First-principles data

[PBE] trigonal NbTa2O6 [P-3m1], +1.2% biaxial strain in the (0001) plane: density of states within about 0.2 eV of the Fermi energy = 0.501 states/eV per atom, E_strained − E_unstrained = 2.969 meV/atom, avg. in-plane stress (+ = tension) = 3.852 GPa
[BLYP] tetragonal HfZrN2 [P4/mmm], -1.5% uniaxial strain along [110]: density of states within about 0.2 eV of the Fermi energy = 0.331 states/eV per atom, average Fermi velocity = 9.567 10⁵ m/s, E_strained − E_unstrained = 4.066 meV/atom, longitudinal stress in uniaxial tension (+) or compression (−) = -7.041 GPa
[PBEsol] cubic MnCoNi2 [F-43m]: density of states within about 0.2 eV of the Fermi energy = 1.651 states/eV per atom, average Fermi velocity = 1.397 10⁵ m/s, spin polarisation near the Fermi level = -35.96 %, largest atomic spin magnetic moment = 2.761 Bohr magnetons
[PBE] trigonal Sn3Ge3Si2 [P3m1], +0.5% biaxial strain in the (11-20) plane: density of states within about 0.2 eV of the Fermi energy = 0.065 states/eV per atom
[PBEsol] rock-salt YSb [Fm-3m], at 1.5 GPa: density of states within about 0.2 eV of the Fermi energy = 0.149 states/eV per atom, melting temperature T_m = 2215 K, average Fermi velocity = 7.606 10⁵ m/s; vs observed: YSb (cubic, Fm-3m) at ambient pressure: melting point = 2310 °C
[PBE] rhombohedral CrFeIr4Ge2 [R-3m]: density of states within about 0.2 eV of the Fermi energy = 0.807 states/eV per atom, spin polarisation near the Fermi level = 9.36 %, largest atomic spin magnetic moment = 2.989 Bohr magnetons
[r2SCAN] B2 MgY: density of states within about 0.2 eV of the Fermi energy = 1.135 states/eV per atom, average Fermi velocity = 3.452 10⁵ m/s
[PBE+D3(BJ)] tetragonal indium [I4/mmm], +3.6% biaxial strain in the (001) plane, other dimensions held: density of states within about 0.2 eV of the Fermi energy = 0.477 states/eV per atom, average Fermi velocity = 14.00 10⁵ m/s, avg. in-plane stress (+ = tension) = 2.611 GPa
[LDA] Fe2RuNi [P2/m], on the lattice of Fe2CoNi: density of states within about 0.2 eV of the Fermi energy = 1.406 states/eV per atom, average Fermi velocity = 2.894 10⁵ m/s, spin polarisation near the Fermi level = 1.72 %, largest atomic spin magnetic moment = 1.219 Bohr magnetons
[RPBE] Cu [Fm-3m]: density of states within about 0.2 eV of the Fermi energy = 0.300 states/eV per atom, average Fermi velocity = 11.16 10⁵ m/s, second-order elastic constant C11 = 144.9 GPa, second-order elastic constant C12 = 106.6 GPa, second-order elastic constant C44 = 74.97 GPa; vs observed: C11 = 176.2 GPa (single crystal, extrapolated to 0 K), C12 = 121 GPa (fcc, single crystal, 298 K), C44 = 75.3 GPa (fcc)
[r2SCAN] niobium disulfide, 2D sheet: density of states within about 0.2 eV of the Fermi energy = 0.889 states/eV per atom, mean in-plane stiffness (2D Young's modulus) = 93.19 N/m
[r2SCAN] NaSrTa2O6 [Cmmm]: density of states within about 0.2 eV of the Fermi energy = 0.176 states/eV per atom
[TPSS] orthorhombic Nb2Ti2CN3 [Cmmm], -0.75% uniaxial strain along [001]: density of states within about 0.2 eV of the Fermi energy = 0.404 states/eV per atom, E_strained − E_unstrained = 0.806 meV/atom, longitudinal stress in uniaxial tension (+) or compression (−) = -2.663 GPa
[RPBE] orthorhombic TaNbC2 [Imm2]: density of states within about 0.2 eV of the Fermi energy = 0.857 states/eV per atom, average Fermi velocity = 3.068 10⁵ m/s
[PBEsol] trigonal Al3P2As [P-3m1]: density of states within about 0.2 eV of the Fermi energy = 0.294 states/eV per atom
[PBEsol] NbTi3C2Si2 [Pmm2], +0.5% biaxial strain in the (010) plane: density of states within about 0.2 eV of the Fermi energy = 0.672 states/eV per atom, E_strained − E_unstrained = 0.680 meV/atom, avg. in-plane stress (+ = tension) = 1.622 GPa
[LDA] hexagonal SbVSe4 [P-6m2]: density of states within about 0.2 eV of the Fermi energy = 0.564 states/eV per atom, spin polarisation near the Fermi level = -27.04 %, largest atomic spin magnetic moment = 0.761 Bohr magnetons
[TPSS] hexagonal RuCoNi2 [P-6m2]: density of states within about 0.2 eV of the Fermi energy = 1.330 states/eV per atom, average Fermi velocity = 2.579 10⁵ m/s, spin polarisation near the Fermi level = -34.91 %, largest atomic spin magnetic moment = 1.780 Bohr magnetons
[PBEsol] trigonal PdNi2 [P-3m1], -1% uniaxial strain along [0001] (remark: doubtful: the run may have ended in a false, metastable or unconverged electronic or spin state): density of states within about 0.2 eV of the Fermi energy = 1.115 states/eV per atom, average Fermi velocity = 2.863 10⁵ m/s, largest atomic spin magnetic moment = 0.001 Bohr magnetons, E_strained − E_unstrained = 1.348 meV/atom, longitudinal stress in uniaxial tension (+) or compression (−) = 26.28 GPa
[vdW-DF] tetragonal HfTiN2 [P4/mmm]: density of states within about 0.2 eV of the Fermi energy = 0.445 states/eV per atom, average Fermi velocity = 6.860 10⁵ m/s
[LDA] FePt3Si4 [R3]: density of states within about 0.2 eV of the Fermi energy = 0.444 states/eV per atom
[PBE] orthorhombic Ti2NbGe6 [C222], -1% biaxial strain in the (010) plane: density of states within about 0.2 eV of the Fermi energy = 0.348 states/eV per atom, E_strained − E_unstrained = 3.186 meV/atom, avg. in-plane stress (+ = tension) = -3.280 GPa
[PBE] tetragonal NbWO5 [I4mm], at 4 GPa: density of states within about 0.2 eV of the Fermi energy = 0.273 states/eV per atom
[PBEsol] rhombohedral V2GeSn [R3m]: density of states within about 0.2 eV of the Fermi energy = 0.916 states/eV per atom, average Fermi velocity = 2.966 10⁵ m/s